{"formula": "CuPt-ordered InAs0.5Sb0.5", "xc": "DFT-PBE", "remark": "doubtful", "density of states N(E) averaged over approximately EF ± 0.2 eV [states/eV per atom]": 0.036}
{"formula": "Al3NbTi2", "sg": "#164", "case": "(10-10) face, 3.9 Å film", "xc": "DFT-PBEsol", "density of states N(E) averaged over approximately EF ± 0.2 eV [states/eV per atom]": 1.068}
{"formula": "FeMnP2S6", "sg": "#5", "xc": "r²SCAN+rVV10", "density of states N(E) averaged over approximately EF ± 0.2 eV [states/eV per atom]": 0.447, "spin polarisation near the Fermi level [%]": -71.39, "maximum atom-resolved spin moment [μB]": 4.312}
{"formula": "PtLi2Sb", "sg": "#216", "case": "(110) face, 9.0 Å film", "xc": "DFT-PBE", "density of states N(E) averaged over approximately EF ± 0.2 eV [states/eV per atom]": 0.290}
{"formula": "Ta2CS", "sg": "R-3m", "case": "(11-20) surface, 14.6 Å film", "xc": "DFT-PBE", "density of states N(E) averaged over approximately EF ± 0.2 eV [states/eV per atom]": 0.418}
{"formula": "NbTi3CN3", "sg": "#160", "case": "(11-20) face, 6.0 Å film", "xc": "DFT-r2SCAN", "density of states N(E) averaged over approximately EF ± 0.2 eV [states/eV per atom]": 0.460}
{"formula": "NbSSe", "sg": "R3m", "xc": "PBE+D3(BJ)", "density of states N(E) averaged over approximately EF ± 0.2 eV [states/eV per atom]": 0.852, "⟨vF⟩ [10⁵ m/s]": 2.484}
{"formula": "Si2CGe", "sg": "#156", "case": "(11-20) face, 3.4 Å film", "xc": "DFT-PBEsol", "density of states N(E) averaged over approximately EF ± 0.2 eV [states/eV per atom]": 0.113}